- diamond cubic silicon, platinum-indium pair (PtSi–InSi), charge 0, spin 1/2, about Cs symmetry, nucleus: Pt with 3 Si at 2.32 to 2.34 Å and 1 In at 2.63 Å, part of the defect, 2.34 Å from the atom with the most spin: r²SCAN on HSE06 geometries (remark: transition-metal guests' couplings missed their lab check; the orbital term is left out, and may be large; in a test radical the isotropic part was over 25% off the all-electron value) axial ¹⁹⁵Pt hyperfine coupling b (A∥ = a + 2b) 242 MHz